{"compound": "wurtzite GaN", "space_group": "P63mc", "system": "As on Ga's site, charge +1, spin 1/2, about C3v symmetry, nucleus: Ga with 4 N at 1.93 to 1.99 Å, 5.17 Å from the atom with the most spin, mean of 3 alike", "method": "hybrid DFT (HSE06)", "remark": "this charge is never the stable one; the isotropic part lacks core polarization", "⁶⁹Ga principal hyperfine coupling constant (smallest in magnitude) [MHz]": 26.2, "⁶⁹Ga principal hyperfine coupling constant (second largest in magnitude) [MHz]": 26.2, "largest-magnitude principal value of the ⁶⁹Ga hyperfine tensor [MHz]": 37.0}
{"compound": "otherwise adsorbate-free Si(001)-2×1 at −3.0% in-plane strain", "system": "reaction SiH2Cl* → SiHCl* + H* (decomposition of an adsorbed fragment; the group's H moves to a surface Si atom that is two bonds from its site, and its Si atom bonds to a surface Si atom that is two bonds from its site) at the two atoms of one dimer (Si-SiH2Cl and Si-Cl), 2.22 nm² cell", "method": "RPBE//r²SCAN+rVV10", "remark": "r2SCAN+rVV10 missed its lab check on barriers; a state with two lone dangling bonds may have a lower, spin-polarized form; the saddle may be that of another motion", "ΔE‡ [eV]": 1.05, "reverse activation energy [eV]": 1.49}
{"compound": "amorphous SiCN:H dielectric whose H atomic fraction is 21% (represented by Si46N32C26H28)", "system": "reaction Si-H + NH3 → Si-NH2 + H2 of one molecule with one Si-H bond, at one 1.49 Å bond picked for a low transition state, with the attacked Si bonded to 1 H and 3 N, and the leaving H to 1 Si, at the transition state", "method": "r²SCAN+rVV10", "remark": "the glass is a bond-switching model; other bonds change too; the highest of 2 saddles", "partial-Hessian imaginary frequency (remaining host atoms fixed) [cm⁻¹]": 761, "r(Si_attacked–H_leaving) [Å]": 2.61, "r(Si_attacked–N_molecule) [Å]": 1.79, "r(N_mol···H_transferred) [Å]": 1.29, "distance d between the departing hydrogen and the hydrogen being transferred [Å]": 1.03}
{"compound": "transformation of the [MgF(OH)(H2O)4] octahedron into the [MgF(OH)(H2O)3] trigonal bipyramid in water (spin multiplicity 1 for both)", "system": "balanced by liquid water", "method": "ωB97M-V/SMD//B3LYP-D4 with 12 explicit outer waters and a learned potential's vibrations", "remark": "not checked against measurements; unsure by about 10 kJ/mol", "ΔG°(25 °C) [kJ mol⁻¹]": 19.0}
{"compound": "alpha-quartz SiO2", "space_group": "P3221", "system": "Y on Si's site, charge +1, spin 1, about C1 symmetry", "method": "r²SCAN on HSE06 geometries", "remark": "a lower, rearranged state exists", "integrated spin density summed over all O sites [electrons]": 2.02, "integrated spin density summed over all Si sites [electrons]": -0.01, "integrated spin density summed over all Y sites [electrons]": -0.01}
{"compound": "the gas-phase reaction HfF3 → HfF2 + F", "method": "a collision-limit estimate on ωB97M(2)//PBE0-D3(BJ)", "remark": "not checked against measurements", "upper bound on log10(k∞/s⁻¹) at 200 °C": -54.3, "upper bound on log10(k∞/s⁻¹) at 300 °C": -41.9, "upper bound on log10(k∞/s⁻¹) at 400 °C": -33.2}
{"compound": "a-InGaZnO4 at a low density of 5.53 g/cm³", "system": "Zn atom (bonded to 4 O at 1.96 to 2.00 Å), defect-free, quenched sample 4", "method": "LAK on r²SCAN geometries", "remark": "such values missed their lab check; a learned potential made the glass", "zinc-67 quadrupolar coupling C_Q [MHz]": 20.3}
{"compound": "a free-standing (001) film of 12 cation layers cut from polar orthorhombic (Pca21) HfO2", "system": "polar axis c, with 2 H2O taken up on each face and 1 × (H⁺ taken off on the positive face and H⁺ added on the negative face) per 26 Å² cell", "method": "r²SCAN+rVV10", "remark": "not checked against measurements", "effective coordination number (ECoN) of cation layer 7 from the positive polar face": 6.8, "effective coordination number (ECoN) of cation layer 8 from the positive polar face": 6.8, "effective coordination number (ECoN) of cation layer 9 from the positive polar face": 6.8, "effective coordination number (ECoN) of cation layer 10 from the positive polar face": 6.8, "effective coordination number (ECoN) of cation layer 11 from the positive polar face": 6.7, "effective coordination number (ECoN) of cation layer 12 from the positive polar face": 6.8}
{"compound": "crystalline germanium (Fd-3m) with 8.1×10²⁰ cm⁻³ of antimony impurities occupying 1.85% of the lattice sites", "system": "periodic array of neutral dopants, at the undoped r2SCAN lattice, no spin-orbit coupling, conduction band edge taken at L", "method": "LAK on r²SCAN geometries", "remark": "the same calculation in HSE06 missed its lab check; the sampled k-points may miss some valleys", "increase in the absorption threshold energy on adding the same number of electrons to the undoped host in jellium [eV]": 0.386, "electron effective mass from the plasma frequency (undoped host in jellium, same n) [m₀]": 0.188, "Drude plasma frequency of the pristine host with the same electron concentration and a uniform compensating background [eV]": 2.44}
{"compound": "Al segregated at the Σ9 (221)[1-10] symmetric tilt grain boundary in bcc Mo", "system": "substituting for Mo 2.3 Å from the boundary plane, one solute atom per 0.89 nm²", "method": "DFT (r2SCAN)", "remark": "this method missed its lab check", "segregation energy from substitutional solution in bulk molybdenum (negative when the solute is bound) [eV]": -0.29}
{"compound": "the reaction CH3CCH3* → CH3CCH2* + H* on Si-terminated NiSi2(111)", "method": "optB88-vdW//rev-vdW-DF2", "remark": "not checked against measurements", "reaction energy relative to isolated adsorbed species, without coadsorbate interactions [eV]": -0.32}
{"compound": "aqueous-phase Ge–Ge cleavage reaction of GeH(GeH3)2-GeH3 (a cluster model for Ge) with F⁻", "system": "3 further explicit waters, etchant at 1 mol/L, direct path with no adduct", "method": "ωB97M-V/C-PCM//B3LYP-D4", "remark": "this method missed its lab check; ωB97M-V's barriers for Ge and SiGe are far above those from measured etch rates", "effective activation Gibbs energy at 25 °C (maximum rise above the lowest preceding minimum, reactants included) [kJ mol⁻¹]": 154.7, "common logarithm of the transition-state theory (TST) rate per bond per second in 1 molar etchant at 25 °C": -14.3}
{"compound": "gas-phase reaction Ag(hfac)(C2Me2) → Ag(hfac) + butyne", "system": "C2Me2: 2-butyne, butyne: 2-butyne, hfac: hexafluoroacetylacetonato", "method": "PBE0-D3(BJ)", "r(Ag-C), leaving ligand, reactant geometry [Å]": 2.205, "total bond order to the leaving ligand (Wiberg-Mayer analysis)": 0.51, "total Bader charge of the departing ligand in the reactant complex [e]": 0.13, "unrelaxed electronic dissociation energy [kJ mol⁻¹]": 144}
{"compound": "hydrogenated amorphous silicon, with 10% H (modelled as H12Si108)", "system": "one NH3 molecule, at one cell's bottleneck, centred 1.72 Å from the nearest atom of the undisturbed glass, closest contact H to H 1.70 Å", "method": "r²SCAN on r²SCAN+rVV10 geometries", "remark": "not checked against measurements; a learned potential made the glass; for the intact gas, which may also react with the glass; what the saddle joins is unconfirmed; a lower path may be missing; the top is approximate, as no saddle converged", "permeation barrier (highest point on the lowest-barrier path through the glass, relative to the free gas) [eV]": 1.78, "diffusion energy barrier ΔE_diff (top of the easiest pathway through the glass, with the lowest-energy site as zero) [eV]": 1.66}
{"compound": "NbPd2", "space_group": "No. 71", "system": "r2SCAN structure, axes a < b < c", "method": "LAK", "areal ballistic conductance for transport normal to the (001) plane [×10¹⁵ S/m²]": 0.588, "areal ballistic conductance for transport normal to the (100) plane [×10¹⁵ S/m²]": 1.04, "areal ballistic conductance for transport normal to the (010) plane [×10¹⁵ S/m²]": 0.899, "areal ballistic conductance for transport normal to the (110) plane [×10¹⁵ S/m²]": 1.01, "areal ballistic conductance for transport normal to the (101) plane [×10¹⁵ S/m²]": 1.02, "areal ballistic conductance for transport normal to the (011) plane [×10¹⁵ S/m²]": 0.855}
{"compound": "Mg + Sn system (two neutral atoms in free space)", "system": "lowest electronic state found, relative to the separate atoms", "method": "scalar-relativistic PBE0", "remark": "not checked against measurements", "V(r = 0.5 Å) [eV]": 1143.4, "V(r = 0.6 Å) [eV]": 658.8, "V(r = 0.7 Å) [eV]": 408.6, "V(r = 0.8 Å) [eV]": 263.1, "V(r = 0.9 Å) [eV]": 165.5, "V(r = 1 Å) [eV]": 104.6}
{"compound": "the reaction SiBr2Cl* → SiBr2* + Cl* on Si-terminated TiSi(210) (axes b < c < a)", "method": "r²SCAN+rVV10//rev-vdW-DF2", "remark": "not checked against measurements", "reaction energy relative to isolated adsorbed species, without coadsorbate interactions [eV]": -0.09}
{"compound": "otherwise H-passivated 4H-SiC(0001)", "system": "reaction NH2* → NH2(g) (desorption of a radical) at a surface Si atom, a neighbouring Si bears H, 0.98 nm² cell", "method": "RPBE//r²SCAN+rVV10", "remark": "not checked against measurements", "energy change on desorption [eV]": 4.02}
{"compound": "B-tantalum pentoxide", "system": "substitutional Ru on the Ta site (Ru(Ta)), with the pure elements as reservoirs", "method": "r²SCAN with HSE06 band edges", "remark": "not checked against measurements", "midgap formation energy [eV]": 7.75, "most stable charge state with the Fermi level at midgap [e]": 0.00}
{"compound": "the gas-phase dissociative electron attachment e⁻ + Ta(NtBu)Br → TaBr + NtBu⁻", "method": "ωB97M-V//ωB97X-D3(BJ)", "remark": "not checked against measurements; includes a large, rough spin-orbit shift; a ground state's spin is unsure; spin-contaminated", "thermodynamic threshold (T = 0 K) [eV]": 5.54}
{"compound": "Al3Hf", "space_group": "No. 139", "system": "Al vacancy (V(Al)), the 2b Al site, D022 structure", "method": "RPBE + defect scattering theory", "remark": "not checked against measurements", "isotropic average of the dilute-limit defect resistivity per at.% [μΩ cm per at.%]": 15.2}
{"compound": "amorphous multicomponent oxide with In, Ga and Zn cations in a mole ratio of 1:2:1", "system": "Zn atom (bonded to 5 O; 2.48 Å from the defect) at interstitial H (charge -1; as a hydroxyl; nearest metals Ga at 2.4 Å, Zn at 2.5 Å, Zn at 2.5 Å, In at 2.6 Å and Ga at 2.8 Å)", "method": "HSE06 on r²SCAN geometries", "remark": "such values missed their lab check; a learned potential made the glass; metals trap two of the electrons, and in HSE06 such forms are almost never as stable as charge +1; the sign means little, as η is near 1", "zinc-67 quadrupolar coupling C_Q [MHz]": -22.9}
{"compound": "amorphous TiO2 with 4.1 OH per nm²", "system": "reaction [C4H11O3P]* + Ru(tmm)(CO)3 → [C4H11O3P]Ru(tmm)(CO)2* + CO (Ru(tmm)(CO)3 = tricarbonyl(trimethylenemethane)ruthenium) at a full inhibitor layer of butylphosphonic acid (bound by BuPO3H2 + OH* → PC4H10O3* + H2O; 3.4 per nm²), 1.46 nm² cell", "method": "rev-vdW-DF2//r²SCAN+rVV10", "remark": "not checked against measurements; one patch of a glass that a learned potential made", "reaction energy with the products still adsorbed, referenced to the separated reactants [eV]": 0.76}
{"compound": "dissociation of NbOBr⁻ into NbBr and O⁻ in the gas phase", "method": "ωB97M-V//ωB97X-D3(BJ)", "remark": "not checked against measurements", "dissociation energy at 0 K [eV]": 7.63}